Calculated properties

IrSc2Mg, slab model of the (110) surface, about 9 Å thick (on the ordered crystal's own axes), with Co for the outermost Ir | PBEsol | workfunction: 3.55 eV
CrIr2 (P-62m), (10-10) surface, 12.4 Å film | PBEsol | workfunction: 5.07 eV
Cu2Ag7(10-11) surface (R-3, No. 148), 8.3 Å film | HISS | workfunction: 3.96 eV
RhTiAs(10-10) surface (P-62m, No. 189), 16.7 Å film | r²SCAN | workfunction: 3.90 eV
Nb2TaGe2(100) surface (P4/mbm, No. 127), 6.8 Å film | PBEsol | workfunction: 4.37 eV
V2La3N6(101) surface (I4/mmm, No. 139), 3.8 Å film | HSE06 | workfunction: 2.36 eV
CrWN2 (R3m), (11-20) surface, 4.3 Å film | PBEsol (remark: not the ground state) | workfunction: 4.36 eV
ZnRh3La2(10-10) surface (P63/mmc, No. 194), 9.6 Å film | PBEsol | workfunction: 2.96 eV